Simulation summary

ZnS2 (space group Pa-3), (001) surface, 12.0 Å film by LDA (remark: doubtful: it includes the strain energy of another functional's geometry) => surface energy γ 0.48 J/m^2
Hf2Ti3CN4 (space group R3m, rhombohedral), neutral N self-interstitial, simulation box of 40 atoms by TPSS => density of electronic states g(E) within roughly 0.4 eV on either side of the Fermi level 0.332 states/eV per atom
ordered In0.2Ga0.8As0.6Sb0.4 (space group Imm2, orthorhombic) by PBE (remark: doubtful) => elastic-constant Debye temperature T_D 266.7 K
ScPO4 (100) surface (space group I-4, tetragonal), 5.7-Å-thick slab by MACE-MPA-0 (machine-learned potential) => surface energy γ 0.32 J/m^2